Calculated properties

compound  space group  case  theory  remark  result
β2(2×4) GaAs (001) slab with an otherwise bare surface  -  reaction H* + H* → H2(g) (recombinative desorption) at a threefold atom at the trench's edge and the dimer atom that it bears (Ga-H and As-H), cell cross-section 2.55 nm² parallel to the surface  r2SCAN+rVV10  not checked against measurements  reaction energy (to the separated products) 0.30 eV; reaction energy (to the adsorbed products, before desorption) 0.23 eV; desorption energy of the gaseous product 0.07 eV
bare W(100)  -  one impact of a neutral 8 eV He atom, incident along the normal, on a line that passes 0.35 Å from W 1.5 Å below the top and 1.87 Å from W 3.1 Å below the top, slab at 0 K, depths below the host's highest atom, negative above it  r2SCAN molecular dynamics  one trajectory, not a mean  kinetic energy of the slab (at 88.5 fs) 0.21 eV
clean Si(001)-2×1 terminated by a monolayer of Ge  -  reaction Sb (adatom) + Ge (top layer) → Sb (top layer) + Ge (adatom) (an adatom's exchange into the top layer), cell cross-section 2.36 nm² parallel to the surface  rev-vdW-DF2//r2SCAN+rVV10  not checked against measurements  reaction energy -0.11 eV
monoclinic HfO2  P21/c  Mo on Hf's site, charge -2, spin 1, about C1 symmetry, nucleus: Mo with 6 O at 2.06 to 2.36 Å, part of the defect and with the most spin  r2SCAN on HSE06 geometries  this charge is never the stable one  net spin on the atom (in its Voronoi cell) 1.819 electrons
Si0.5Ge0.5(100)-(2×1) with one H per dimer atom  -  etch step (*Ge)Ge(OH)3 + H2O(g) + H2O(g) → *GeH + Ge(OH)4(g) + H2O(g) (H2O breaking the last Ge-Ge back bond, with a second H2O as the proton's relay; once the site has reacted with 2 H2O), simulation cell with a 1.22 nm² cross-section parallel to the surface  rev-vdW-DF2//r2SCAN+rVV10  r2SCAN+rVV10 missed its lab check on barriers; a higher saddle may lie on the way; a lower path may exist; one random arrangement of the alloy  activation barrier (from the adsorbed state) 1.70 eV; transition-state energy (relative to the separated reactants) 0.73 eV; reverse barrier (from the adsorbed products) 1.23 eV
Σ11 (77-1)/(-5-57)[1-10] asymmetric tilt grain boundary in diamond-cubic Ge  -  -  DFT (r2SCAN)  not checked against measurements; a lower structure may exist; may depend on the cell's size  work of separation to the crystal's plain, relaxed faces 1.84 J/m²
dried amorphous SiO2 substrate with exposed, strained silicon sites and 1.4 × 10¹⁴ free OH groups per cm²  -  surface Si atom (bonded to 4 O, and to F of the adsorbate; 1.5 Å below the adsorbate-free surface's top heavy atom) beside intact adsorbed XeF2, surface concentration Γ = 0.69 nm⁻²  PBEsol ΔSCF on r2SCAN+rVV10 geometries  its lab check passed, but had no case like this; one small patch, and a learned potential made the glass; the surface is metastable, as it has a lower form; at best metastable, as a reacted form is lower  core-level Si 2p3/2 binding energy (from the vacuum level of the adsorbate-free surface, calibrated to one measured line) 109.36 eV; core-level Si 2p3/2 binding-energy shift (relative to the substrate's own line) 0.79 eV
gas-phase negative ion formation via e⁻ + WHF3 → WHF2 + F⁻  -  -  PBE0-D3(BJ)//ωB97X-D3(BJ)  not checked against measurements; a ground state's spin is unsure  thermochemical threshold energy at 0 K 2.23 eV
the reaction CH4* → CH3* + H* on Hf/N-terminated HfN(100)  -  -  RPBE//rev-vdW-DF2  the program warned about an electronic state; the reactant is unbound in this method, so this means little  activation barrier from the adsorbed reactant 1.42 eV
gaseous WI5  -  name: tungsten pentaiodide  r2SCAN-D4//ωB97X-D3(BJ)  not checked against measurements; a ground state's spin is unsure; the ion may have a lower form  adiabatic ionization energy 7.64 eV
a-InGaZnO4 obtained at a quenching rate of 270 K ps⁻¹  -  Ga atom (neighbours O at 1.83, 1.83 and 1.88 Å; nearest metal Zn at 2.83 Å; 1.61 Å from the defect) with the most spin in its sphere at an O vacancy (charge +1; the missing O was bonded to 1 In, 1 Ga and 2 Zn; nearest metals Ga at 1.6 Å, Zn at 2.1 Å, In at 2.3 Å, Zn at 2.7 Å and Ga at 3.4 Å)  DFT (r2SCAN)  a learned potential made the glass; the structure isn't a minimum in HSE06; this form is never the stable one in HSE06  net s spin on the atom (in its PAW sphere) 0.088 electrons; net p spin on the atom (in its PAW sphere) 0.104 electrons; net d spin on the atom (in its PAW sphere) 0.005 electrons
β-silicon nitride  -  at 300 K within the relaxation time approximation  r2SCAN + Boltzmann transport (3- and 4-phonon and isotope scattering)  this method makes the pure crystal's conductivity far too high  phonon frequency (below which 10% of the heat is carried) 1.8 THz; phonon frequency (below which 50% of the heat is carried) 5.0 THz; phonon frequency (below which 90% of the heat is carried) 11 THz
the aqueous cleavage of the Si-Si bond of SiH(OSiH3)2-SiH3 (a cluster model of silicon's native oxide) by water  -  3 further explicit waters, in pure water, associative path  ωB97M-V/C-PCM//B3LYP-D4  this method missed its lab check; the change with temperature is unreliable  log10 of the Eyring rate per bond in s⁻¹ (80 °C, in pure water) -5.1; log10 of the Eyring rate per bond in s⁻¹ (160 °C, in pure water) -3.5
cubic boron nitride  F-43m  boron–nitrogen divacancy (V_B–V_N), charge -2, atom: N with 3 B at 1.46 to 1.47 Å, 1.7 Å from the defect  PBEsol ΔSCF on r2SCAN geometries  such values missed their lab check  core-level N 1s binding-energy shift (relative to the perfect crystal) -3.63 eV
H interstitial in an amorphous In-Ga mixed oxide (In:Ga = 1:5 by moles of metal)  -  realization no. 7 of the 180-atom cell, electron chemical potential at the CBM, atomic reference ½H2  DFT (r2SCAN)  a learned potential made the glass; not checked against measurements  formation energy at the most stable site (charge +1) -0.70 eV; formation energy at the most stable site (charge -1, counting only the hydride at -1) 0.57 eV
a free-standing (100) film of 6 cation layers cut from monoclinic (P21/c) ZrO2  -  in-plane lattice relaxed, with areas as cut, bare  r2SCAN+rVV10  the same calculation in HSE06 missed its lab check; the k-mesh can miss a band edge  ionisation energy (from the bulk band edge, mean of both faces) 7.79 eV
gas-phase reaction SnH3(OMe) → SnH2 + MeOH  -  -  r2SCAN-D4//PBE0-D3(BJ)  not checked against measurements  activation enthalpy at 298 K (one step) 173.2 kJ/mol
gas-phase dissociative electron attachment e⁻ + Nb(NtBu)F2 → Nb(NtBu)F + F⁻  -  -  B2GP-PLYP-D3(BJ)//ωB97X-D3(BJ)  not checked against measurements  thermochemical threshold energy at 0 K 3.09 eV
the reaction Ru(acac)* + O* → Ru(CH3C(O)CHC(CH2)O)* + OH* on Ru(10-15)  -  acac: acetylacetonate  RPBE//rev-vdW-DF2  -  activation barrier from the separately adsorbed reactants 1.79 eV
interstitial C at the coincidence interface of tetragonal MoSi2(110) with N-terminated wurtzite AlN(000-1)  -  1 solute per 0.71 nm², 4:9 surface unit cell match, twist angle 0.1°, AlN strain -2.8% and -3.1%  DFT (PBEsol)  the same calculation in r2SCAN missed its lab check; an idealized interface, with no sites tried inside the AlN; the fracture surfaces are metastable; the conductor would break within itself first; includes a transfer of charge that parted faces wouldn't have  Rice-Wang change in the work of separation per solute atom (negative if embrittling) (solute on the AlN fracture surface) -3.71 eV
SiCl3OCH3* → CH3O* + SiCl3* on Si-terminated NbSi2(10-12)  -  -  harmonic transition-state theory on rev-vdW-DF2  this method missed its lab check on barriers; DFT didn't follow the whole path  log10 of the forward rate constant in s⁻¹ (200 °C) 6.7; log10 of the forward rate constant in s⁻¹ (300 °C) 7.4; log10 of the forward rate constant in s⁻¹ (400 °C) 8.0; log10 of the backward rate constant in s⁻¹ (300 °C, per site at unit coverages) 0.0; log10 of the reaction probability per collision from the gas (300 °C) -5.5
non-crystalline Ga2O3  -  O atom (bonded to 4 Ga; 3.35 Å from the defect) at an O vacancy holding one H (charge +1; as H on metal; the missing O was bonded to 3 Ga; nearest metals Ga at 1.7 Å, Ga at 2.5 Å, Ga at 2.6 Å, Ga at 3.6 Å and Ga at 3.6 Å)  HSE06 on r2SCAN geometries  such values missed their lab check; a learned potential made the glass; includes a lasting rearrangement of the glass  quadrupole coupling C_Q of ¹⁷O 2.86 MHz
layered hexagonal (held flat) GaN with Sc on 41.7% of the cation sites  -  clamped to the wurtzite phase's (0001) plane at -1% biaxial strain, one quasi-random Ga28Sc20N48 cell  r2SCAN+rVV10  not checked against measurements  energy relative to the wurtzite film 319.6 meV per formula unit
the aqueous cleavage of the Si-N bond of Si(NH2)2(OH)-NHSiH3 (a cluster model of silicon nitride) by OH⁻ with N(CH3)4⁺  -  3 further explicit waters, etchant at 1 mol/L, its parts already together, associative path  LC-ωPBE-D3(BJ)/SMD//B3LYP-D4  this method missed its lab check; ωB97M-V's Si-N barriers are far below those from measured etch rates  Gibbs energy barrier at 25 °C (largest rise from the reactants or any minimum reached first) 62.9 kJ/mol; log10 of the Eyring rate per bond in s⁻¹ (25 °C, 1 mol/L of preassociated etchant) 1.8
interlayer of nitrogen (11.5 atoms/nm²) sandwiched between the Al-terminated and Al2-terminated (110) surfaces of θ-phase CuAl2  -  sequence from the lowest layer up, close-packed atomic rows parallel to each other  r2SCAN + Landauer transport  this method missed its lab check on sharp joins of pure metals; an idealized interface  specific resistance 6.32 fΩ m²; mean electron reflection probability 84.9 %; Landauer conductance per area 0.1344 ×10¹⁵ S/m²
diffusion of the Si self-interstitial in bulk C54 TiSi2  -  -  RPBE  the same calculation in r2SCAN missed its lab check  migration barrier 0.08 eV
SiClF2* → SiClF* + F* on the Si-terminated Mo3Si(110) surface  -  -  harmonic transition-state theory on rev-vdW-DF2  this method missed its lab check on barriers  log10 of the forward rate constant in s⁻¹ (200 °C) 5.9; log10 of the forward rate constant in s⁻¹ (300 °C) 7.1; log10 of the forward rate constant in s⁻¹ (400 °C) 8.0; log10 of the backward rate constant in s⁻¹ (300 °C, per site at unit coverages) 10.5
polar orthorhombic (Pca21) Hf0.5Zr0.5O2 with La on 3.12% of the cation sites, Al on 3.12% of the cation sites and compensating vacancies on 1.56% of the O sites  -  stress-free, one quasi-random Hf15Zr15LaAlO63 cell, uniform polarization reversal with oxygen crossing the cation planes, through Pbcm  DFT-LDA  the same calculation in r2SCAN+rVV10 missed its lab check; real films switch at far lower fields  intrinsic coercive field from the path's steepest slope (forward) 17.8 MV/cm; intrinsic coercive field from the path's steepest slope (backward) 15.5 MV/cm
bare Mo(110)  -  GaCl3 adsorbed on a full inhibitor layer of butanethiol (bound by BuSH → C4H9S* + ½ H2; 5.9 per nm²), 1.54 nm² cell  transition-state theory on r2SCAN+rVV10  not checked against measurements; with estimated vibrations  log10 of the rate constant of molecular desorption in s⁻¹ (150 °C) 12.3
an isolated pair of neutral Li and Hg atoms  -  lowest electronic state found, spin-unrestricted  scalar-relativistic r2SCAN  -  net number of unpaired spins (0.9 Å apart) 1; net number of unpaired spins (1 Å apart) 1; net number of unpaired spins (1.1 Å apart) 1; net number of unpaired spins (1.2 Å apart) 1; net number of unpaired spins (1.3 Å apart) 1; net number of unpaired spins (1.4 Å apart) 1
the reaction Ru(C2H4)Cl(CO)3* → RuCl(CO)3* + C2H4* on Al-terminated RuAl(100)  -  -  optB88-vdW//rev-vdW-DF2  this method puts whole depositions too far uphill  reaction energy (each species adsorbed separately) -0.64 eV
Si(111), with one H on each top Si atom  -  etch step (*Si)GeCl3 + Cl(g) → *Si• + GeCl4(g) (Cl• breaking the last Ge-Si back bond, from the Ge side), 1.15 nm² cell  HSE06-D3(BJ)//r2SCAN+rVV10 with a CCSD(T) cluster correction  this method missed its lab check on barriers; semilocal DFT tends to lower or remove radicals' barriers; the saddle covers only a later part of the step; without the halogen atom's spin-orbit coupling  transition-state energy (relative to the separated reactants) -0.18 eV